Simulation summary

According to LC-ωPBE-D3(BJ)/SMD//B3LYP-D4, the aqueous cleavage of the Ge-Ge bond of Ge(OGeH3)2(GeH3)-GeH3 (a cluster model of germanium under its native oxide) by OH⁻ (3 further explicit waters, etchant at 1 mol/L, associative path) (remark: this method missed its lab check; the change with temperature is unreliable; ωB97M-V's barriers for Ge and SiGe are far above those from measured etch rates) has a log10 of the Eyring rate constant per bond (s⁻¹) at 80 °C and 1 M etchant of -1.0.
At the ωB97M-V/C-PCM//B3LYP-D4 level, Si–N bond cleavage in the silicon nitride cluster model Si(NH2)(OH)2-NHSiH3 by HF with HCl in aqueous solution (3 further explicit waters, etchant at 1 mol/L, its parts already together, associative path) (remark: this method missed its lab check; the change with temperature is unreliable; probably overstates the barrier, as another protonated group would leave first; rough, as its top isn't a saddle; ωB97M-V's Si-N barriers are far below those from measured etch rates) shows a log10 of the Eyring rate constant per bond (s⁻¹) at 80 °C and 1 M preassociated etchant of 9.7.
At the LC-ωPBE-D3(BJ)/SMD//B3LYP-D4 level, Sn silicate Sn-O scission by HF2⁻ (Sn(OH)3-OSi(OH)3 cluster, aqueous phase) (3 further explicit waters, etchant at 1 mol/L, a path on which the metal first binds the new group) (remark: this method missed its lab check; the metal has fewer neighbors than in many solids, so may react far more easily than its film; the metal may hold too few waters; ωB97M-V's barriers on metals are below measured ones; forms with a further bridge, which can be much lower, were left out) shows a log10 of the Eyring rate constant per bond (s⁻¹) at 25 °C and 1 M etchant of 4.5.
According to PBE0-D3(BJ)/SMD//B3LYP-D4, the scission of the Si-N bond of Si(NH2)F2-NHSiH3 (a Si3N4 model cluster) by H2PO4⁻ in aqueous solution (3 further explicit waters, etchant at 1 mol/L, associative path) (remark: this method missed its lab check; the change with temperature is unreliable; probably overstates the barrier, as another protonated group would leave first; ωB97M-V's Si-N barriers are far below those from measured etch rates) has a log10 of the Eyring rate constant per bond (s⁻¹) at 80 °C and 1 M etchant of 6.2 and a log10 of the Eyring rate constant per bond (s⁻¹) at 160 °C and 1 M etchant of 5.9.
According to ωB97M-V/C-PCM//B3LYP-D4, Ge–Se bond cleavage in GeH2(OH)-SeGeH3 (a cluster model of GeSe) by OH⁻ in aqueous solution (3 further explicit waters, etchant at 1 mol/L, direct path with no adduct) (remark: this method missed its lab check; the change with temperature is unreliable) has a log10 of the Eyring rate constant per bond (s⁻¹) at 80 °C and 1 M etchant of 6.7.
At the ωB97M-V/SMD//B3LYP-D4 level, Ge–O scission in Ge(OH)3-OH(aq) by F⁻(aq) (3 further explicit waters, etchant at 1 mol/L, associative path) (remark: this method missed its lab check) shows a log10 of the Eyring rate constant per bond (s⁻¹) at 25 °C and 1 M etchant of 0.4 and a base-10 logarithm of the second-order rate constant per bond in L/(mol·s) from the Eyring equation at 25 °C and infinite dilution of 0.4.
According to ωB97M-V/C-PCM//B3LYP-D4, the aqueous cleavage of the Si-O bond of Si(OH)3-OSi(NH2)3 (a cluster model of silicon oxynitride) by HF with H3O⁺ (3 further explicit waters, etchant at 1 mol/L, its parts already together, associative path) (remark: this method missed its lab check; the change with temperature is unreliable) has a log10 of the Eyring rate constant per bond (s⁻¹) at 80 °C and 1 M preassociated etchant of 8.0.
At the PBE0-D3(BJ)/SMD//B3LYP-D4 level, Si–O bond cleavage in Si(OH)F2-OSiH3 (a cluster model of SiO2) by OH⁻ in aqueous solution (no further explicit waters, etchant at 1 mol/L, associative path) (remark: this method missed its lab check; the change with temperature is unreliable; with so few waters the barrier may be far off) shows a log10 of the Eyring rate constant per bond (s⁻¹) at 80 °C and 1 M etchant of 1.6.
According to PBE0-D3(BJ)/SMD//B3LYP-D4, the reaction of HF with Sn(OH)–OSnOH (model compound for SnO) that cleaves the Sn–O linkage in aqueous solution (3 further explicit waters, etchant at 1 mol/L, a path on which the metal first binds the new group) (remark: this method missed its lab check; the change with temperature is unreliable; rough, as its top isn't a saddle; the metal has fewer neighbors than in many solids, so may react far more easily than its film; the metal may hold too few waters; ωB97M-V's barriers on metals are below measured ones; forms with a further bridge, which can be much lower, were left out) has a log10 of the Eyring rate constant per bond (s⁻¹) at 80 °C and 1 M etchant of 7.9.
According to r2SCAN-D4/SMD//B3LYP-D4, the aqueous cleavage of the Mo-O bond of MoO2(OH)-OMoO2OH (a cluster model of MoO3) by F⁻ (4 further explicit waters, etchant at 1 mol/L, a path on which the metal first binds the new group) (remark: this method missed its lab check; the change with temperature is unreliable; the metal has fewer neighbors than in many solids, so may react far more easily than its film; the metal may hold too few waters; ωB97M-V's barriers on metals are below measured ones; forms with a further bridge, which can be much lower, were left out) has a log10 of the Eyring rate constant per bond (s⁻¹) at 80 °C and 1 M etchant of 8.6.
According to LC-ωPBE-D3(BJ)/SMD//B3LYP-D4, the reaction of HF with ScCl2(H2O)–NHSc(OH)2(H2O) (model compound for ScN) that cleaves the Sc–N linkage in aqueous solution (3 further explicit waters, etchant at 1 mol/L, a path on which the metal first binds the new group) (remark: this method missed its lab check; the change with temperature is unreliable; the metal has fewer neighbors than in many solids, so may react far more easily than its film; the metal may hold too few waters; ωB97M-V's barriers on metals are below measured ones; forms with a further bridge, which can be much lower, were left out) has a log10 of the Eyring rate constant per bond (s⁻¹) at 80 °C and 1 M etchant of 3.1.
According to LC-ωPBE-D3(BJ)/SMD//B3LYP-D4, the rupture of the Si–N bond of Si(NH2)(OH)2-NHSiH3 (a molecular model of silicon nitride) by the HF2⁻ anion together with the NH4⁺ cation in water (3 further explicit waters, etchant at 1 mol/L, its parts already together, associative path) (remark: this method missed its lab check; the change with temperature is unreliable; probably overstates the barrier, as another protonated group would leave first; ωB97M-V's Si-N barriers are far below those from measured etch rates) has a log10 of the Eyring rate constant per bond (s⁻¹) at 80 °C and 1 M preassociated etchant of 6.0.
According to PBE0-D3(BJ)/SMD//B3LYP-D4, the aqueous oxidation of the Si-H bond of Si-H on the dimer of a nine-atom cage cut from Si(100) and capped with H (a cluster model of silicon) by H2O2 with F⁻ (3 further explicit waters, etchant at 1 mol/L, its parts already together, multistep oxidation) (remark: this method missed its lab check; the change with temperature is unreliable) has a log10 of the Eyring rate constant per bond (s⁻¹) at 80 °C and 1 M preassociated etchant of -5.3.
According to ωB97M-V/C-PCM//B3LYP-D4, the aqueous oxidation of the Ge-Ge bond of GeH(OH)2-GeH3 (a cluster model of germanium) by H2O2 with NH3 (3 further explicit waters, etchant at 1 mol/L, its parts already together, multistep oxidation) (remark: this method missed its lab check; the change with temperature is unreliable; ωB97M-V's barriers for Ge and SiGe are far above those from measured etch rates) has a log10 of the Eyring rate constant per bond (s⁻¹) at 80 °C and 1 M preassociated etchant of -3.7.
According to PBE0-D3(BJ)/SMD//B3LYP-D4, Si–F bond cleavage in Si(OH)3-F by H2O in aqueous solution (1 further explicit water, in pure water, associative path) (remark: this method missed its lab check; the change with temperature is unreliable) has a lg(k/s⁻¹) per bond from Eyring theory in pure H2O at 80 °C of -2.5 and a lg(k/s⁻¹) per bond from Eyring theory in pure H2O at 160 °C of -1.2.
At the LC-ωPBE-D3(BJ)/SMD//B3LYP-D4 level, the aqueous cleavage of the Si-N bond of Si(OPO(OH)2)(OH)2-NHSiH3 (a cluster model of nitride in phosphoric acid) by H3PO4 with H3O⁺ (3 further explicit waters, etchant at 1 mol/L, its parts already together, associative path) (remark: this method missed its lab check; the change with temperature is unreliable; ωB97M-V's Si-N barriers are far below those from measured etch rates) shows a log10 of the Eyring rate constant per bond (s⁻¹) at 80 °C and 1 M preassociated etchant of 8.3 and a log10 of the Eyring rate constant per bond (s⁻¹) at 160 °C and 1 M preassociated etchant of 7.9.
According to PBE0-D3(BJ)/SMD//B3LYP-D4, the oxidation of the Ge–Ge bond in the Ge model cluster GeH2(GeH3)-GeH3 by aqueous H2O2 (2 further explicit waters, etchant at 1 mol/L, one-step oxidation) (remark: this method missed its lab check; the change with temperature is unreliable; another saddle is lower in this method; ωB97M-V's barriers for Ge and SiGe are far above those from measured etch rates) has a log10 of the Eyring rate constant per bond (s⁻¹) at 80 °C and 1 M etchant of -12.1.
According to ωB97M-V/C-PCM//B3LYP-D4, SiH(SiH3)(OH)-SiH3 + OH⁻ + N(CH3)4⁺ (aqueous Si–Si cleavage, Si cluster model) (3 further explicit waters, etchant at 1 mol/L, its parts already together, associative path) (remark: this method missed its lab check; the change with temperature is unreliable) has a log10 of the Eyring rate constant per bond (s⁻¹) at 80 °C and 1 M preassociated etchant of 4.7.
At the ωB97M-V/C-PCM//B3LYP-D4 level, the aqueous cleavage of the Ge-Si bond of Ge(OH)2-Si on an edge of a ten-atom cage cut from silicon and capped with H, as on a (100) face, with Si elsewhere (a cluster model of SiGe) by HF2⁻ (3 further explicit waters, etchant at 1 mol/L, associative path) (remark: this method missed its lab check; the change with temperature is unreliable; ωB97M-V's barriers for Ge and SiGe are far above those from measured etch rates) shows a log10 of the Eyring rate constant per bond (s⁻¹) at 80 °C and 1 M etchant of -6.5.
At the PBE0-D3(BJ)/SMD//B3LYP-D4 level, the aqueous cleavage of the Si-N bond of Si(SiH3)3-NHSiH3 (a cluster model of silicon-rich nitride) by acid hydrolysis with H3O⁺ (3 further explicit waters, etchant at 1 mol/L, associative path) (remark: this method missed its lab check; the change with temperature is unreliable; rough, as its top isn't a saddle; ωB97M-V's Si-N barriers are far below those from measured etch rates) shows a log10 of the Eyring rate constant per bond (s⁻¹) at 80 °C and 1 M etchant of 4.7 and a log10 of the Eyring rate constant per bond (s⁻¹) at 160 °C and 1 M etchant of 4.8.
According to r2SCAN-D4/SMD//B3LYP-D4, the aqueous cleavage of the Si-Si bond of SiH2(OH)-SiH3 (a cluster model of silicon) by HF2⁻ with NH4⁺ (3 further explicit waters, etchant at 1 mol/L, its parts already together, associative path) (remark: this method missed its lab check; the change with temperature is unreliable; rough, as its top isn't a saddle) has a log10 of the Eyring rate constant per bond (s⁻¹) at 80 °C and 1 M preassociated etchant of 1.0.
According to LC-ωPBE-D3(BJ)/SMD//B3LYP-D4, aqueous Si-N scission of Si(NH2)F2-NHSiH3 (SiN cluster model) by 2 HF (3 further explicit waters, etchant at 1 mol/L, its parts already together, associative path) (remark: this method missed its lab check; the change with temperature is unreliable; probably overstates the barrier, as another protonated group would leave first; rough, as its top isn't a saddle; ωB97M-V's Si-N barriers are far below those from measured etch rates) has a log10 of the Eyring rate constant per bond (s⁻¹) at 80 °C and 1 M preassociated etchant of 5.0.
At the ωB97M-V/SMD//B3LYP-D4 level, the reaction Si(OH)3-OAl(OH)2(H2O) + H3PO4 (aqueous Si–O cleavage, Al silicate cluster model) (3 further explicit waters, etchant at 1 mol/L, associative path) (remark: this method missed its lab check; the metal has fewer neighbors than in many solids, so may react far more easily than its film; the metal may hold too few waters; forms with a further bridge, which can be much lower, were left out) shows a log10 of the Eyring rate constant per bond (s⁻¹) at 25 °C and 1 M etchant of 1.9.
According to LC-ωPBE-D3(BJ)/SMD//B3LYP-D4, Ta–O bond cleavage in TaO(OH)2-OTaO(OH)2 (a cluster model of Ta2O5) by F⁻ in aqueous solution (no further explicit waters, etchant at 1 mol/L, a path on which the metal first binds the new group) (remark: this method missed its lab check; the change with temperature is unreliable; the metal has fewer neighbors than in many solids, so may react far more easily than its film; the metal may hold too few waters; with so few waters the barrier may be far off; ωB97M-V's barriers on metals are below measured ones; forms with a further bridge, which can be much lower, were left out) has a log10 of the Eyring rate constant per bond (s⁻¹) at 80 °C and 1 M etchant of 0.5.